Simulation summary

HSE06 gives the N–B complex (N_i–B_Al) in AlN (aluminum nitride) (charge +2, spin 1/2, about Cs symmetry, nucleus: N with 1 B at 1.47 Å and 3 Al at 1.91 to 2.05 Å, 2.38 Å from the atom with the most spin, mean of 2 alike) an isotropic hyperfine parameter A_iso of ¹⁴N of 5.62 MHz, a ¹⁴N anisotropic hyperfine constant b (A∥ = a + 2b) of 1.74 MHz, a ¹⁴N NQCC of -1.49 MHz, a η_EFG of 0.65, a Voronoi spin population of the atom of 0.029 electrons and a s-orbital spin population in the atom's PAW sphere of 0.002 electrons. PBEsol on HSE06 geometries gives the Sc–Cd complex (ScGa–CdGa) in GaN (gallium nitride) (charge 0, spin 1/2, about Cs symmetry, nucleus: N with 2 Ga at 1.89 Å, 1 Sc at 2.04 Å and 1 Cd at 2.14 Å, 3.49 Å from the atom with the most spin) an isotropic hyperfine parameter A_iso of ¹⁴N of 0.61 MHz, a ¹⁴N anisotropic hyperfine constant b (A∥ = a + 2b) of 2.37 MHz, a ¹⁴N NQCC of -1.28 MHz and a Voronoi spin population of the atom of 0.046 electrons. r2SCAN on HSE06 geometries gives B on N's site next to Mg on B's site in h-BN (P63/mmc) (at the measured lattice, charge 0, spin 1/2, about C1 symmetry, nucleus: N with 3 B at 1.45 Å, 3.09 Å from the atom with the most spin) (remark: in a test radical the isotropic part was over 25% off the all-electron value) an isotropic hyperfine parameter A_iso of ¹⁴N of 4.68 MHz and a ¹⁴N anisotropic hyperfine constant b (A∥ = a + 2b) of 1.23 MHz.